When MoCrC2 (P-3m1, no. 164) is calculated with r²SCAN, the density of states within about 0.2 eV of the Fermi level is 0.423 states/eV per atom and the mean Fermi velocity is 3.106 10⁵ m/s.